Computed values

clean Ge(001)-2×1, reaction PH2C(CH3)3(g) → PHC(CH3)3* + H* (dissociative adsorption) at the two atoms of one dimer (bare Ge and bare Ge), 2.56 nm² cell by rev-vdW-DF2//r2SCAN+rVV10 (remark: r2SCAN+rVV10 missed its lab check on barriers) → Ea from the adsorbed state 0.87 eV, ETS relative to separated reactants -0.37 eV, energy barrier of the reverse step 0.97 eV
(111) facet of In2O3 in the bixbyite structure, hydroxylated to 3.4 bridging OH per nm², N atom (in C6H18N3Ti; bonded to 2 C and Ti) of the adsorbed product of the step O-H* + Ti(NMe2)4 → O-Ti(NMe2)3* + HNMe2, coverage 0.56 per nm² by HSE06 ΔSCF on r2SCAN+rVV10 geometries (remark: its lab check passed, but had no case like this; the product may have lower forms) → EB(N 1s) (adsorbate-free surface E_vac = 0, calibrated to one experimental line) 402.60 eV
monoclinic HfO2, complex formed by Ca replacing Hf and an O-site vacancy, charge +1, spin 1/2, on the O site with 3 Hf at a mean 2.08 Å, about C1 symmetry, nucleus: O with 3 Hf at 2.02 to 2.15 Å, 2.93 Å from the atom with the most spin by hybrid DFT (HSE06) (remark: this charge is never the stable one) → ¹⁷O A_iso -3.52 MHz, axial component of the ¹⁷O hyperfine tensor, (A∥ − A_iso)/2 -4.21 MHz, CQ(¹⁷O) -0.95 MHz, EFG asymmetry parameter η 0.68, Voronoi atomic spin population ρ 0.022 electrons, l = 0 projected spin population in the atom's PAW sphere 0.001 electrons
hydroxylated α-Al2O3(0001), with 15.3 bridging OH per nm², reaction O-H* + B(OEt)3 → O-B(OEt)2* + EtOH (first ligand exchange), 1.37 nm² cell by r2SCAN+rVV10 (remark: charges from the smooth valence density) → Bader charge on the reacting B atom in the transition state 2.41 e
protonolysis reaction AlCl3(g) + CH3CH2OH(g) → Al(CH3CH2O)Cl2(g) + HCl(g) by ωB97M-V//ωB97X-D3(BJ) → 298 K reaction enthalpy 12.6 kJ/mol, ΔrG(100 °C, 1 bar) 15.5 kJ/mol, ΔrG(200 °C, 1 bar) 17.1 kJ/mol, ΔrG(300 °C, 1 bar) 18.7 kJ/mol, ΔrG(400 °C, 1 bar) 20.3 kJ/mol
Nb4N3 (I4/mmm), chlorine trapped by the nitrogen vacancy, the lowest of the inequivalent N sites by PBEsol on rescaled r2SCAN geometries (remark: not checked against measurements; includes the vacancy's move to another kind of site) → log10 of the vacancy concentration per host atom required to trap 50% of the Cl at 100 °C -12.8, log10 of the vacancy concentration per host atom required to trap 50% of the Cl at 400 °C -7.3, log10 of the vacancy concentration per host atom required to trap 50% of the Cl at 800 °C -4.7
α-cristobalite SiO2(101) with a single-silanol density of 4.9 nm⁻², band of the antisymmetric deformation of CH3 bonded to Ga (4 modes per cell) at the reacting site after the step Hf-O-H* + GaMe3 → Hf-O-GaMe2* + CH4 (earlier: HfCl4 binds at O-H and loses Cl as HCl, then H2O replaces the grafted group's Cl with OH, releasing HCl (three times)), 1.6 nm² cell by rev-vdW-DF2 (remark: such values missed their lab check in r2SCAN+rVV10; the product may have lower forms) → harmonic freq. (intensity-weighted avg.) 1405 cm⁻¹
amorphous In-Ga-O with In:Ga = 3:1, In atom (bonded to 6 O; 2.76 Å from the defect) at an O vacancy (charge +2; the missing O was bonded to 4 In; nearest metals In at 2.5 Å, In at 2.6 Å, In at 2.7 Å, In at 2.8 Å and Ga at 2.9 Å) by DFT (r2SCAN) (remark: such values missed their lab check, which had only other elements; a learned potential made the glass; the sign means little, as η is near 1) → ¹¹⁵In C_Q 271 MHz, EFG asymmetry parameter η 0.97
ordered Hf0.5Zr0.5O2 (Pc), complex formed by F replacing O and F replacing O, polar orthorhombic phase, Hf and Zr in alternate (001) planes, charge +1, spin 1/2, on the O site with 1 Hf and 2 Zr at a mean 2.11 Å and the O site with 2 Hf and 1 Zr at a mean 2.11 Å, about C1 symmetry, nucleus: O with 2 Hf at 2.02 to 2.15 Å and 1 Zr at 2.14 Å, 3.52 Å from the atom with the most spin by hybrid DFT (HSE06) (remark: this charge is never the stable one) → local p-channel spin population (PAW-sphere projection) 0.010 electrons
Ti diffusion along the (10-12)[1-210] symmetric tilt grain boundary in hcp Ru by RPBE (remark: the same calculation in r2SCAN missed its lab check) → E_seg relative to the most stable bulk Ru site (negative = bound) -0.37 eV
Si, complex formed by substitutional Bi and substitutional Te, net spin 1 μB at charge +2 and 0 μB at charge +1 by HISS (remark: one charge is never the lowest (negative U); it has rearranged away from the named sites; the pair isn't bound at some charges; one vibration describes it poorly; such barriers missed their lab check, and real ones can be far lower) → classical barrier to hole trapping by the defect in charge state +1, from configuration-coordinate curves 0.03 eV, Marcus barrier for hole capture in charge state +1 0.03 eV
amorphous multicomponent oxide with In, Ga and Zn cations in a mole ratio of 4:1:1, O atom (bonded to 2 In and 2 Zn; 3.41 Å from the defect) at an O vacancy with one H 4.2 Å away (charge -1; as H on metal; the missing O was bonded to 1 In and 2 Ga; the metals nearest to the vacant site are Zn at 1.7 Å, In at 1.8 Å, In at 2.3 Å, In at 2.4 Å and Ga at 3.5 Å) by DFT (r2SCAN) (remark: such values missed their lab check; a learned potential made the glass; metals trap two of the electrons, and in HSE06 such forms are almost never as stable as charge +1) → ¹⁷O quadrupolar coupling constant C_Q 2.64 MHz, EFG asymmetry parameter η 0.56
WSi2 (I4/mmm), Ca replacing Si, rich limits set by the pure elements or spontaneous vacancies, ignoring other compounds by DFT (r2SCAN) (remark: not checked against measurements; may not be converged with the cell's size) → heat of solution of bulk calcium at the W-rich limit 3.43 eV, heat of solution of bulk calcium at the Si-rich limit 3.89 eV
amorphous multicomponent oxide with In, Ga and Zn cations in a mole ratio of 2:3:1, Ga atom (bonded to 4 O; 3.19 Å from the defect) at interstitial H (charge -1; as H on metal; nearest metals Ga at 1.9 Å, In at 1.9 Å, Ga at 3.0 Å, Ga at 3.2 Å and Ga at 3.3 Å) by DFT (r2SCAN) (remark: not checked against measurements; a learned potential made the glass; usually not the lowest form at this charge; without the cell's charged background, about 0.2 eV higher per unit of positive charge; with the core hole its sign may differ) → initial-state chemical shift of the Ga 1s binding energy from its mean in the defect-free film 0.26 eV, defect-induced initial-state shift in the Ga 1s binding energy of the same atom -0.13 eV
β-Si3N4(0001) with 6.0 NH2 and 6.0 NH per nm², band of the C-H stretch of CH3 bonded to N (mixed with the symmetric C-H stretch of CH3 bonded to N; the lower in wavenumber of 2 such; one mode per cell) at the reacting site before the step N-Hf(NH2)(NMe2)2* + NH3 → N-Hf(NH2)2(NMe2)* + HNMe2 (earlier: Hf(NMe2)4 binds at N-H and loses NMe2 as HNMe2, then NH3 replaces the grafted group's NMe2 with NH2, releasing HNMe2), 1.5 nm² cell by r2SCAN+rVV10 → average interatomic distance in the bonds that stretch 1.105 Å, Cartesian IFC between the bonded atoms in the bond direction 26.1 eV/Å², weight of the assigned motion in the band 72 %
GaAs, complex formed by antisite Ga on the As sublattice and Zn replacing Ga, charge 0, spin 1/2, about Cs symmetry, nucleus: As with 4 Ga at 2.45 to 2.46 Å, 4.02 Å from the atom with the most spin, mean of 2 alike by hybrid DFT (HSE06) (remark: probably depends on the cell's size) → Voronoi atomic spin population ρ 0.062 electrons, l = 0 projected spin population in the atom's PAW sphere 0.002 electrons, local p-channel spin population (PAW-sphere projection) 0.035 electrons, atomic d spin population ρd (PAW sphere) 0.001 electrons
dangling bond of C3≡Si• type near the SiO2/4H-SiC(1-100) interface, 0.2 Å into the 4H-SiC from interface 1, total charge 0, reaction: Si• + HF → Si-F + H by LC-ωPBE (remark: one path at one site in one model; the released atom ends up bonded, not free; a higher saddle may be missing; not checked against measurements) → Ea,fwd 1.07 eV
inward N transport at the spin-polarized, ferromagnetic Co(0001) surface, the most weakly bound atom of an adsorbed layer of 10.5 N atoms/nm² (5 per cell), with the others left on the surface, from its most stable site up to 2.15 Å deep to that 2.15 to 4.3 Å deep by rev-vdW-DF2 + harmonic transition-state theory (remark: not checked against measurements; metastable, as a structure with another adatom moved lies lower) → log₁₀(k/s⁻¹) at 200 °C -1.3, log₁₀(k/s⁻¹) at 300 °C 1.2, log₁₀(k/s⁻¹) at 400 °C 2.9
Y3Al5O12 garnet, Cd replacing Y by hybrid DFT (HSE06) (remark: the host's gap may be too narrow; not checked against measurements) → trap level Et − Ev (0/-) 0.89 eV, trap depth Ec − Et (0/-) 5.39 eV
amorphous In-Ga-O with In:Ga = 1:5, O atom (neighbours Ga at 1.85 Å (which has 5 O), Ga at 1.88 Å (5 O), Ga at 1.94 Å (4 O); 2.62 Å from the defect) at an O vacancy (charge 0; the missing O was bonded to 3 Ga; nearest metals Ga at 1.5 Å, Ga at 1.6 Å, Ga at 2.1 Å, Ga at 3.3 Å and Ga at 3.4 Å) by r2SCAN with a full core hole (remark: such values missed their lab check; a learned potential made the glass) → O K-edge absorption onset shift relative to the same atom without the defect -0.32 eV, shift of the intensity-weighted mean energy of the O K-edge absorption vs. the same atom with the defect absent 0.11 eV
Ir atom inserted into amorphous AlN, charge 0, mean over cells by DFT (r2SCAN) (remark: a learned potential made the glass) → Bader charge of iridium (Ir) at the saddle point of the diffusion hop -0.81 e, total magnetic moment at the transition state of migration 1 μ_B, nearest-neighbor distance of Ir at the transition state of migration 2.01 Å, strain energy of the glass at the transition state of migration 3.80 eV
a free-standing (001) film of 6 cation layers cut from polar orthorhombic (Pca21) ZrO2, polar axis c, 1×2 cell, with 2 × (OH⁻ added on the positive face and H⁺ added on the negative face), doped with 1 Zn for Zr and 1 O vacancy per 53 Å² cell, dopants in the outermost cation layer at the polarization's negative face by one-shot HSE06 on r2SCAN+rVV10 orbitals and geometries (remark: the same calculation in r2SCAN+rVV10 missed its lab check; the doped film is only metastable with the dopants in the middle; includes a rearrangement of a face with the dopants in the middle) → zinc segregation energy relative to the mid-slab position, negative values favorable -0.720 eV per Zn
zero-bias junction of FE Hf0.5Zr0.5O2(001) (Pca2_1) with O-terminated RuO2(100) on both sides, 8 cation planes thick, ordered alloy, rutile RuO2 strained to fit the film, abrupt single-domain model, polarization counted from cubic fluorite, with 1 O removed for each outermost cation at its top interface, polarized toward the top interface by PBEsol on r2SCAN+rVV10 geometries (remark: not checked against measurements; an electrode reconstructed; sensitive to spin in the reference capacitor; the reference film became distorted at an interface) → top-interface n-type SBH change from its stoichiometric value 0.26 eV
amorphous InGaZnO4 with 6.9 OH/nm², band of the bend of OH bonded to Ga (the lower in wavenumber of 2 such; one mode per cell) at the reacting site before the step O-HfCl3* + H2O → O-HfCl2(OH)* + HCl (earlier: HfCl4 binds at O-H and loses Cl as HCl), 1.2 nm² cell by DFT-PBEsol (remark: such values missed their lab check in r2SCAN+rVV10; one small patch, and a learned potential made the glass; other bonds also changed, which the equation doesn't show) → band position (harmonic approximation) 836 cm⁻¹
amorphous multicomponent oxide with In, Ga and Zn cations in a mole ratio of 1:3:2, O atom (neighbours Ga at 1.85 Å (which has 4 O), Ga at 1.90 Å (4 O), Zn at 1.92 Å (4 O); 2.28 Å from the defect) at an O vacancy (charge 0; the missing O was bonded to 1 In, 1 Ga and 2 Zn; nearest metals In at 1.5 Å, Zn at 1.8 Å, Ga at 2.0 Å, Zn at 2.5 Å and Ga at 3.6 Å), 1 eV broadening, energy scale calibrated to ZnO's measured peak by r2SCAN with a full core hole (remark: such values missed their lab check; a learned potential made the glass) → leading-edge position of the O K-edge XAS at σ_abs = 0.25 Mb 532.31 eV, O K-edge XAS centroid (528–548 eV) 538.63 eV, X-ray absorption peak energy Ep (O K edge, 1st of 2 peaks) 534.3 eV, hν at the 2nd of 2 O K-edge absorption maxima 541.7 eV
amorphous Ga-Zn-O with Ga:Zn = 1:2, Zn atom (bonded to 3 O and 1 H; to 4 O without the defect; 1.90 Å from the defect) at an O vacancy holding one H (charge -1; as H on metal; the missing O was bonded to 1 Ga and 3 Zn; nearest metals Zn at 1.8 Å, Zn at 1.9 Å, Ga at 2.3 Å, Zn at 2.4 Å and Zn at 3.3 Å) by HSE06 on r2SCAN geometries (remark: such values missed their lab check; a learned potential made the glass; metals trap two of the electrons, and in HSE06 such forms are almost never as stable as charge +1; includes a lasting rearrangement of the glass) → ⁶⁷Zn quadrupolar coupling constant C_Q 32.3 MHz
amorphous Ga-Zn-O with Ga:Zn = 2:1, O atom (bonded to 2 Ga and 1 Zn at 1.84 to 2.04 Å), defect-free, quenched sample 7 by LAK on r2SCAN geometries (remark: such values missed their lab check; a learned potential made the glass) → ¹⁷O quadrupolar coupling constant C_Q 4.98 MHz
Rh atom inserted into amorphous ZrO2, charge 0, mean over cells' lowest sites by DFT (r2SCAN) (remark: this method missed its lab check; a learned potential made the glass) → shortest Rh–X distance (X = any atom) 2.09 Å
an O vacancy near the interface of HfO2 on Ge(001), 0.4 Å into the amorphous HfO2 from interface 1, the upper (001) face of Ge against HfO2, at a site bonded to 2 Ge + 1 Hf by hybrid DFT (HSE06) (remark: one site in one model; includes a wider rearrangement of the stack; this method missed its lab check) → defect effective U parameter centered on charge state -1 -0.46 eV
InP (F-43m), Ge on In's site at the perfect screw dislocation, Burgers vector 1/2⟨110⟩, line along ⟨110⟩, core structure: glide set, reconstructed with a double period, one defect per 16.7 Å of line by DFT (r2SCAN) → distance between Ge and its closest neighboring atom at the core, charge +1 2.39 Å, q_Löwdin(Ge) at the dislocation core, defect charge q = +1 0.09 e, core-centre distance of the minimum-energy site, charge +1 1.6 Å, excess Voronoi volume, in the undecorated dislocation core, of the lowest-energy site for defect charge +1 10.8 %
Ag4 adsorbed on single-layer 1T-SnS2, lowest form found, unreacted with the surface by HSE06+D3(BJ)//r2SCAN+rVV10 (remark: the same calculation in r2SCAN+rVV10 missed its lab check) → cluster binding energy per atom vs. separated adatoms on the surface (positive = bound) 0.29 eV, E_bind per atom, free-atom reference (positive = stable) 1.86 eV, fragmentation energy, N → 2 + 2 atoms, both fragments adsorbed 1.67 eV
3C-SiC, Ag replacing Si, 3C polytype, charge 0, spin 3/2, about Td symmetry, nucleus: Si with 4 C at 1.89 Å, 4.36 Å from the atom with the most spin, mean of 6 alike by DD-PBE0 on HSE06 geometries → Voronoi atomic spin population ρ 0.000 electrons